compound; symmetry; case; theory; defect formation energy [eV]
La8Rh3Co; R-3m; neutral La vacancy (next to 3 Rh), 24-atom cell, from the pure elements; PBEsol; 2.1